Computed values

* bromoform (CHBr₃) (P6₃, #173), at 2 GPa: r2SCAN CBM effective mass 1.14 m_e
* NaLiRaSnSe₄ (I-4, #82), -2.4% biaxial strain in the (001) plane, other dimensions held: PET-MAD-S 1.6 (machine-learned potential) strain energy 8.937 meV/atom, mean in-plane stress (negative in compression) -2.119 GPa
* intermetallic W₂Co₃Al (P4/mmm, #123): TPSS electronic DOS in a window of about ±0.2 eV centered on the Fermi energy 0.463 states/eV per atom
* niobium molybdenum selenide (Nb₂Mo₃Se₁₀) (Cm, #8), at 1 GPa: r²SCAN+D3(BJ) lattice parameter a 12.75 Å, unit-cell parameter b 3.355 Å, c 14.95 Å, density 6.827 g/cm³, mean nearest-neighbor separation 2.538 Å, min. Mo–1NN distance 2.513 Å
* 4H-stannic sulfide, at 4 GPa: r²SCAN+rVV10 median photon energy hν for optical transitions 5.704 eV
* dihafnium nitride (I4₁/amd, #141), +0.8% uniaxial strain along [110]: PBEsol electronic DOS in a window of about ±0.2 eV centered on the Fermi energy 0.417 states/eV per atom, strain energy 0.636 meV/atom, applied uniaxial stress (σ > 0 for tension) 1.752 GPa
* bcc titanium: r2SCAN density 4.620 g/cm³, mean nearest-neighbor separation 2.817 Å, lattice parameter a 3.253 Å, average nearest-neighbor distance at the 8-coordinate Ti site 2.817 Å; vs measured: density = 4.35 g/cm³ (β (bcc)), a = 3.33 Å (β (bcc), high-temperature phase)
* intermetallic Ag₂CuAu₉ (C2/m, #12), +0.75% biaxial strain in the (100) plane: r2SCAN lattice parameter a 13.92 Å, unit-cell parameter b 5.858 Å, c 5.046 Å, density 16.57 g/cm³, mean nearest-neighbor separation 2.830 Å, min. Ag–1NN distance 2.875 Å